Computed values

* Sb2CrO2Te3 (No. 139): SevenNet-0 (machine-learned potential) frequency of the lowest Γ-point optical mode (negative values denote imaginary frequencies) -101.9 cm-1
* TaVPt6 (No. 65), +0.8% biaxial strain in the (001) plane: PBEsol density of states within about 0.2 eV of the Fermi energy 0.620 states/eV per atom, degree of spin polarisation around E_F 18.35 %, largest atomic spin magnetic moment 0.715 Bohr magnetons, strain energy 3.190 meV/atom, average in-plane stress (σ_xx + σ_yy)/2 (tensile > 0) 4.192 GPa
* LuSbI6 (C2), +1% biaxial strain in the (001) plane: optB88-vdW strain energy 0.819 meV/atom, average in-plane stress (σ_xx + σ_yy)/2 (tensile > 0) 0.297 GPa
* ScCu5 (No. 216): PBEsol incompressibility 140 GPa
* Na2YBiO4 (P2/m): optB86b-vdW atomic volume 14.4 A^3/atom
* La2PdIrIn4 (No. 38): optB88-vdW formation energy per atom -0.59 eV atom⁻¹
* BeAl2SiAs4 (No. 121): HISS theoretical minimum direct band gap 2.106 eV
* Sr2Ca3Bi2O2 (P-4m2): r²SCAN formation energy per atom -1.96 eV atom⁻¹